Calculated properties

[SCAN+rVV10] SnCu₃ in P6₃/mmc, #194: D(E) averaged from about 0.4 eV below to about 0.4 eV above EF = 0.252 states/eV per atom
[GGA-PBEsol] Ag₂YbLiSbP in P3̄m1, #164, 2/2 superlattice: heat of formation = -0.54 eV atom⁻¹
[HSE12s] 1T-tantalum disulfide: D(E) averaged from about 0.4 eV below to about 0.4 eV above EF = 0.404 states/eV per atom
[PET-OMAD-S (machine-learned potential)] W₃Mo₃Ta₂ in Pmmn, #59, 2/2 superlattice: incompressibility = 254 GPa